DFT results

formula	system	theory	remark	result
YF3 (010)	reaction Y* + F* + HBr(g) → YBr* + HF(g) at a top Y atom (originally bonded to 8 F), lateral cell area of 1.66 nm²	r²SCAN+rVV10	not checked against measurements	reaction energy of the ligand's uptake 0.07 eV
splitting of molecularly adsorbed I2 into 2 I adatoms on Co/Si-terminated CoSi2(110)	-	harmonic transition-state theory on rev-vdW-DF2	this method missed its lab check on barriers; no saddle, as the path falls straight to the products; a reactant or product has no intact minimum	log10 of the backward rate constant in s⁻¹ (300 °C, per site at unit coverages) -3.4